Simulation summary

compound	space group	theory	remark	energy per atom referenced to the P6422 structure [meV/atom]
C40 VSi2	P6222	LDA	doubtful: it includes the strain energy of another functional's geometry	0.01